Calculated properties

We ran GGA-PBEsol on the band of the symmetric C-H stretch of CH3 bonded to Al (one mode per cell) at the reacting site before the step Cl* + AlMe2* → AlMe2Cl (earlier: AlMe2Cl monomer dissociates at its bond to Cl) on Rh(111) with no preadsorbed species (in-plane cell area of 1.0 nm²) and found that its mean length of the stretching bonds is 1.103 Å.
We ran r2SCAN with half a core hole on an O atom (of a hydroxyl; neighbours Ga at 2.07 Å (which has 5 O), In at 2.24 Å (6 O), In at 2.26 Å (6 O); H at 0.978 Å; 0.98 Å from the defect) at interstitial H (charge +1; as a hydroxyl; nearest metals In at 2.4 Å, Ga at 2.5 Å, In at 2.6 Å, Ga at 3.0 Å and Ga at 3.4 Å) in amorphous In-Ga oxide (In:Ga = 1:5) (1 eV broadening, energy scale calibrated to ZnO's measured peak) (remark: not checked against measurements; a learned potential made the glass) and found that its peak cross-section of the O K-edge absorption (1st of 4 peaks) is 0.89 Mb, its peak cross-section of the O K-edge absorption (2nd of 4 peaks) is 0.98 Mb, its peak cross-section of the O K-edge absorption (3rd of 4 peaks) is 1.08 Mb and its peak cross-section of the O K-edge absorption (4th of 4 peaks) is 1.07 Mb.